Calculated properties

Crystal	Symmetry	Case	Functional	Remark	Result
surface reaction MoO2I2_ads → MoO2I_ads + I_ads on Mo(321) with 5.4 × 10¹⁴ cm⁻² of preadsorbed I	-	lateral cell area: 1.11 nm²	r2SCAN+rVV10//rev-vdW-DF2	the same calculation in rev-vdW-DF2 missed its lab check on clean surfaces' barriers; the saddle has no imaginary mode on a rigid slab; the layer rearranges into a higher form than its reference, and a lower one may exist	apparent activation energy relative to the gas-phase reactant -3.06 eV; transition-state destabilization relative to the clean surface, both energies referenced to the gas (positive = less stable) 4.58 eV
Cu substituting for Co at the Σ9 (221)[1-10] symmetric tilt grain boundary in fluorite CoSi2	-	0.79 solute atoms per nm²	r²SCAN	-	nearest-neighbour Cu–Si spacing (minimum) 2.22 Å; nearest-neighbour Cu–Co spacing (minimum) 2.72 Å; net Bader charge of the Cu solute atom -0.82 e; expansion normal to the boundary relative to the clean boundary 0.01 Å
clean Ru(0001) surface	-	band of the C-H stretch of CH3 bonded to Si (the higher in wavenumber of 2 such; one mode per cell) at the reacting site after the step SiMe3* → SiMe2* + Me* (earlier: SiMe3(NMe2) dissociates at its bond to NMe2), A_cell = 1.0 nm²	r2SCAN+rVV10	such values missed their lab check in r2SCAN+rVV10; the product may have lower forms	harmonic vibrational frequency 3016 cm^-1; anharmonic frequency (Morse estimate) 2884 cm^-1; harmonic frequency with H replaced by D 2195 cm^-1
WC	P-6m2	K on W's site	optB86b-vdW on r2SCAN geometries	not checked against measurements; may not be converged with the cell's size	dissolution energy of K with elemental bulk K and W as reference states 10.66 eV
α-cristobalite SiO2(101) with 4.9 single silanols per nm²	-	reaction O-MoCl4* + H2O2 → O-MoCl3(OOH)* + HCl (co-reactant's ligand exchange; following O-H* + MoCl5 → O-MoCl4* + HCl; the grafted Mo is bonded to one O of the surface), 1.63 nm² cell	RPBE//r2SCAN+rVV10	r2SCAN+rVV10 missed its lab check on barriers; a lower path may exist; other bonds change too; the saddle may be that of another motion	backward barrier from the adsorbed products 0.16 eV; overall barrier height, largest energy difference between any state and a later, higher one, counting desorption 0.72 eV
orthorhombic iridium monosilicide	Pnma, #62	point defect Ar(i), argon pressure of 1 bar, provided no compound is formed	r²SCAN	not checked against measurements; the small cell strains the interstitial, raising its energy	log₁₀ solubility of Ar (Ar/host atomic ratio) at 100 °C -116.1; log₁₀ solubility of Ar (Ar/host atomic ratio) at 400 °C -67.5; log₁₀ solubility of Ar (Ar/host atomic ratio) at 800 °C -44.9
exit-channel complex of the gas-phase TaBr5 + GeH3 → TaBr4 + GeH3Br abstraction	-	in the doublet electronic state	r2SCAN-D4//ωB97X-D3(BJ)	not checked against measurements; strong spin-orbit coupling is left out	ΔH_298 with respect to the isolated reactants -76.9 kJ/mol
(100) surface of MgO, initially bare, where 5.7 O per nm² are each replaced by 2 F	-	recoil ejection of MgF from the surface, outward-normal kick to the whole MgF group incl. shared ligands, 1 Mg-O, 3 Mg-F and 2 F-Mg bonds to the surface, Mg 0.16 Å below the highest atom, 1.41 nm² cell, 0 K, one trajectory, 16.85 eV recoil	r2SCAN molecular dynamics	-	force pulling the MgF fragment back toward the surface at 6.25 fs 2.65 eV/Å; force pulling the MgF fragment back toward the surface at 12.56 fs 3.76 eV/Å; force pulling the MgF fragment back toward the surface at 18.97 fs 4.20 eV/Å; force pulling the MgF fragment back toward the surface at 25.47 fs 3.79 eV/Å; force pulling the MgF fragment back toward the surface at 33.14 fs 3.20 eV/Å; force pulling the MgF fragment back toward the surface at 41.96 fs 2.84 eV/Å
bare α-Al2O3(0001)	-	ordered monolayer of the thiol C18H38S (R-SH → RS* + H*, R = octadecyl, H* on a surface anion), 5.11 molecules per nm², 1 per cell	r2SCAN+rVV10 on rev-vdW-DF2 geometries	not checked against measurements	reaction energy per molecule relative to the uncoated surface and gas-phase molecules (negative = favorable) -2.89 eV
zinc-blende ZnS(110), with one H2S for each top Zn, a third of them split into SH and H	-	O atom (in OH; bonded to H, and to S of the surface; accepting an H bond from S, donating an H bond to S) of reacted atomic O (turned into OH (with H from the slab, on S)), coverage 0.82 per nm²	HSE06 ΔSCF on r2SCAN+rVV10 geometries	its lab check passed, but had no case like this; the surface is metastable, as it has a lower form; other products may be lower; less sure, as electrons probably drifted into a level that the hole pulls down	O 1s core-level binding energy (CLBE, from the surface's pre-adsorption vacuum level, aligned to one measured peak) 537.71 eV
amorphous In-Zn mixed oxide with a molar In-to-Zn ratio of 1:5	-	O atom (bonded to 1 In and 3 Zn; 3.29 Å from the defect) at an O vacancy (charge 0; the missing O was bonded to 1 In and 3 Zn; nearest metals Zn at 1.7 Å, In at 1.8 Å, Zn at 2.1 Å, Zn at 2.2 Å and Zn at 3.2 Å)	r²SCAN	not checked against measurements; a learned potential made the glass; includes a lasting rearrangement of the glass; with the core hole its sign may differ	O 1s binding energy shift in the initial-state approximation, relative to the O mean in the pristine film -0.02 eV; initial-state chemical shift of the O 1s XPS binding energy from the same atom's defect-free value -0.10 eV
gaseous InH3(py)	-	name: trihydrido(pyridine)indium	G0W0@ωB97X-D3(BJ)//ωB97X-D3(BJ)	not checked against measurements	IE of occupied level 2, numbered from the top with degenerate levels merged 10.5 eV; IE of occupied level 3, numbered from the top with degenerate levels merged 11.1 eV; IE of occupied level 4, numbered from the top with degenerate levels merged 11.4 eV; IE of occupied level 5, numbered from the top with degenerate levels merged 13.5 eV; IE of occupied level 6, numbered from the top with degenerate levels merged 13.9 eV; IE of occupied level 7, numbered from the top with degenerate levels merged 14.7 eV
monoclinic HfO2	P21/c	La on Hf's site next to interstitial Li, charge +1, spin 1/2, about C1 symmetry, nucleus: O with 1 Li at 2.02 Å, 2 Hf at 2.03 to 2.11 Å, 1 O at 2.13 Å and 1 La at 2.45 Å, 2.13 Å from the atom with the most spin	HSE06	-	isotropic ¹⁷O hyperfine constant A_iso -57.1 MHz; ¹⁷O anisotropic hfi parameter (A∥ − a)/2 -61.4 MHz; nuclear quadrupole coupling constant of ¹⁷O -5.47 MHz; EFG asymmetry parameter η 0.33; spin-up minus spin-down electron count in the atom's Voronoi cell 0.365 electrons; net s-electron spin within the atom's projector augmented-wave sphere 0.009 electrons
O-covered Pt(111) (0.25 ML, fcc sites, 2×2)	-	C atom (in C5H5; bonded to H and 2 C; one of 2 alike) of the adsorbed product of the step RuCp2 → Ru(C5H5)* + C5H5*, surface coverage 0.94 nm⁻²	RPBE ΔSCF on r2SCAN+rVV10 geometries	not checked against measurements; the program warned about the relaxation's electronic state; the product may have lower forms	C 1s CLS (reference: C bonded to H, 2 C and Ru in RuCp2 gas, adsorbate-free surface WF added) -0.98 eV
O vacancy in the near-interface region of SiO2 on polar-face 4H-SiC	-	3.1 Å into the amorphous SiO2 from interface 1, the Si face, (0001), of 4H-SiC against SiO2, total charge +1, reaction: Si-H-Si → Si-Si + H on a nearby anion	HSE06 + transition-state theory with a kT/h prefactor	one path at one site in one model; not checked against measurements	log₁₀ of the forward reaction rate (s⁻¹) including zero-point energy at 125 °C -16.3; log₁₀ of the forward reaction rate (s⁻¹) including zero-point energy at 400 °C -4.1; log10(k_rev/s⁻¹) with zero-point energy correction at 125 °C -12.9; log10(k_rev/s⁻¹) with zero-point energy correction at 400 °C -2.1
reaction RhO(hfac)* → Rh(hfac)* + O* on Rh(100)	-	hfac: hexafluoroacetylacetonate	harmonic transition-state theory on RPBE//rev-vdW-DF2	a bond is so stretched that an adsorbate may be little more than its pieces	base-10 logarithm of the per-site reverse rate constant in s⁻¹ at 300 °C and unit coverages 9.3
OH/H-terminated Si0.5Ge0.5(100) (OH on Si and H on Ge of each dimer, alternating sides along the row)	-	surface Si atom (bonded to Si and 2 Ge, and to C of the adsorbate; 1.5 Å below the adsorbate-free surface's top heavy atom) beside reacted AlMe3 (split into C2H7AlO (with OH from the slab, with no bond to the surface) and CH3 (on Si)), surface coverage 0.82 nm⁻²	r2SCAN on r2SCAN+rVV10 geometries	one random arrangement of the alloy; other products may be lower	ground-state Bader charge of Si 0.98 e; Bader charge of Si with the core hole (hole charge included) -0.24 e
aqueous-phase oxidation of Si(GeH3)2F-GeH3 (a cluster representing SiGe) at the Si-Ge bond by the HO2⁻ ion	-	stepwise oxidative pathway, 1 M etchant, 3 added explicit waters	LC-ωPBE-D3(BJ)/SMD//B3LYP-D4	this method missed its lab check; another of the molecules may react from a side branch more easily; ωB97M-V's barriers for Ge and SiGe are far above those from measured etch rates	effective activation Gibbs energy at 25 °C (maximum rise above the lowest preceding minimum, reactants included) 46.5 kJ/mol
reaction CoCp(CO)2(g) + 2 Al(C2H5)3(g) → CoAl(s) + AlCp(g) + 4 C2H4(g) + 2 C2H6(g) + 2 CO(g) + H2(g)	-	-	RPBE//rev-vdW-DF2	this method missed its lab check, putting depositions too far uphill	reaction energy (electronic) 2.52 eV; reaction free energy ΔG(T = 200 °C, pi = 1 bar for each gas) -2.29 eV; reaction free energy ΔG(T = 300 °C, pi = 1 bar for each gas) -3.18 eV; reaction free energy ΔG(T = 400 °C, pi = 1 bar for each gas) -4.05 eV
the reaction SiH3N(CH3)2* → SiH2N(CH3)2* + H* on Si-terminated TaSi2(10-12) precovered with 7.9 CH3 per nm²	-	1.53 nm² cell	r2SCAN+rVV10//rev-vdW-DF2	the same calculation in rev-vdW-DF2 missed its lab check on clean surfaces' barriers; the layer has a lower arrangement that the search missed; the surface itself rearranges	apparent activation energy relative to the gas-phase reactant 0.36 eV
Ga dangling bond (backed by two As and one O) with Si in place of the Ga near the interface of Al2O3 on Ga-terminated GaAs(001)	-	within GaAs at 0.5 Å from interface 2, formed by Al2O3 and the lower GaAs(001) surface ending in a cation plane	HSE06	one site in one model	total spin magnetisation in charge state -2 0.00 μB; nearest-neighbor distance of the Si atom, to As, charge state -2 2.479 Å; IAO atomic charge of Si for the defect in charge state -2 -0.04 e
AlP:Zn (F-43m, N_Zn = 7.6×10²⁰ cm⁻³, 3.12% of Al sites)	-	periodic dopants in the neutral charge state, lattice vectors of the r2SCAN-relaxed undoped host, spin-orbit effects omitted	TASK on r2SCAN geometries	the same calculation in HSE06 missed its lab check	hole effective mass from the plasma frequency 0.648 m0; Drude plasma frequency 1.27 eV
the gas-phase dissociation Mn(OH)(acac)⁻ → Mn(acac) + OH⁻	-	acac: acetylacetonato	ωB97M-V//ωB97X-D3(BJ)	not checked against measurements; spin-contaminated	energy of dissociation at 0 K 3.12 eV
bixbyite indium(III) oxide	-	point defect Ir(In), charge +1, spin 1/2, on the In site with 6 O at a mean 2.18 Å, about Ci symmetry, nucleus: In with 6 O at 2.11 to 2.29 Å, 3.35 Å from the atom with the most spin, mean of 2 alike	r2SCAN on HSE06 geometries	the sign means little, as η is near 1	NQCC of ¹¹⁵In -144 MHz
Ge-Ge scission by OH⁻(aq) (Ge model cluster: GeH2(GeH3)-GeH3)	-	direct path (no adduct), 1 extra explicit water, 1 M etchant	PBE0-D3(BJ)/SMD//B3LYP-D4	this method missed its lab check; the change with temperature is unreliable; with so few waters the barrier may be far off; ωB97M-V's barriers for Ge and SiGe are far above those from measured etch rates	log10 of the reaction rate per bond in 1/s from the Eyring equation at 80 °C with 1 M etchant -1.2
cubic zirconium carbide	Fm-3m, #225	Fe diffusion by exchange with a vacancy, substitutional on the Zr site, paired with V_Zr	r²SCAN	-	Bader charge on Fe at the saddle point 0.85 e; magnetic moment of Fe at the transition state 2.61 μB; saddle-point relaxation volume 9.4 Å3; minimum Fe-C distance at the transition state 1.87 Å
sodium interstitial in amorphous Sc2O3	-	midgap Fermi level	HSE06 on r2SCAN geometries	not checked against measurements; a learned potential made the glass	ground-state charge state 1 e
monoclinic ZrO2	P21/c	Ag on Zr's site, charge 0, spin 1/2, about C1 symmetry, nucleus: Ag with 4 O at 1.94 to 2.01 Å, part of the defect, 3.02 Å from the atom with the most spin	r2SCAN on HSE06 geometries	a lower, rearranged state exists	spin-up minus spin-down electron count in the atom's Voronoi cell 0.006 electrons
short-circuited Pt(111)/wurtzite AlN(0001)/Pt(111) capacitor	-	8 cation planes thick, fcc Pt strained to fit the film, single domain, with 1/3 F added for each outermost cation at its top interface, polarized away from the top interface, planes counted from the interface that the polarization points away from	r2SCAN+rVV10	not checked against measurements; an interface reacted	cation–anion polar displacement along the film normal in cation plane 7 0.59 Å; cation–anion polar displacement along the film normal in cation plane 8 0.63 Å
V_Si + 4 H near the Si3N4/Si(001) interface	-	1.2 Å on the silicon side of interface no. 1	HISS	one site in one model; includes a wider rearrangement of the stack; its rebonding leaves an atom further out short of a bond; not checked against measurements	E_bind(4 H) referenced to free atoms, positive for binding, q = 0 for both initial and final states 11.94 eV; E_bind (positive = bound) referenced to 4 H atoms in vacuum, EF = EV of Si 11.94 eV
Zr(CH3O)(CH3)(ads) → Zr(CH3O)(ads) + CH3(ads) on Al-terminated ZrAl3-type ZrAl3(110)	-	-	r2SCAN+rVV10//rev-vdW-DF2	the same calculation in rev-vdW-DF2 missed its lab check; the saddle has no imaginary mode on a rigid slab	intrinsic activation energy of the surface step, from the adsorbed reactant 0.89 eV
amorphous multicomponent oxide with In, Ga and Zn cations in a mole ratio of 10:1:1	-	O atom (bonded to 4 In; 2.70 Å from the defect) at interstitial H (charge -1; as H on metal; nearest metals In at 1.8 Å, In at 2.6 Å, In at 2.9 Å, In at 3.0 Å and In at 3.1 Å)	LAK on r2SCAN geometries	such values missed their lab check; a learned potential made the glass; the structure isn't a minimum in HSE06; usually not the lowest form at this charge	C_Q (e²qQ/h) of ¹⁷O 1.10 MHz